We ran r²SCAN on Mg2ScPO2 (I4/mmm) and found that its cell length a is 3.839 Å, its unit cell dimension c is 11.03 Å, its density is 3.197 g/cc, its average distance from each atom to its closest neighbor is 2.153 Å, its shortest O nearest-neighbour distance is 2.011 Å and its d_max from O to its first coordination shell is 2.159 Å.
We ran r²SCAN on Au3 Cs1 Se2 (P3̄m1) (-0.75% biaxial strain in the (10-10) plane) and found that its lowest zone-center optical phonon frequency (negative if imaginary) is 35.52 cm-1.
We ran PBE+D3(BJ)-ATM on rutile GeO2 (P42/mnm) (+1% biaxial strain in the (001) plane, other dimensions held) and found that its lowest zone-center optical phonon frequency (negative if imaginary) is 152.7 cm-1.
We ran PBE+D3(BJ) on B2 N1 P1 (P6̄m2) (at 3 GPa) and found that its lowest zone-center optical phonon frequency (negative if imaginary) is -277.4 cm-1.